First-principles data

PBEsol on r²SCAN+rVV10 geometries gives a ferroelectric o-phase (Pca21) Hf$_{0.5}$Zr$_{0.5}$O$_2$ (001) layer between two grounded W (110) contacts (8 cation planes thick, ordered alloy, bcc W strained to fit the film, single domain, polarization counted from cubic fluorite, with Sn in place of all the outermost cations at its top interface, at the top electrode) (remark: the same calculation in r2SCAN+rVV10 missed its lab check; an interface reacted; includes any change in the interface's bonding) a change in electron Schottky barrier height on polarization reversal (P away from minus toward the electrode) of -0.10 eV. RPBE on r²SCAN+rVV10 geometries gives a shorted capacitor of polar (Pca21) HfO2 (111) between Au(111) electrodes (6 cation planes thick, fcc Au strained to fit the film, abrupt single-domain model, polarization counted from cubic fluorite) (remark: the same calculation in HSE06 missed its lab check; the electrode is strained by up to 7.7%; an electrode reconstructed) a Φ$_n$ (P pointing away from the interface) of 2.41 eV, an electron Schottky barrier height with polarization pointing toward the interface of 1.89 eV, a hole Schottky barrier height with polarization pointing away from the interface of 2.13 eV and a Φ$_p$ (P pointing toward the interface) of 2.65 eV.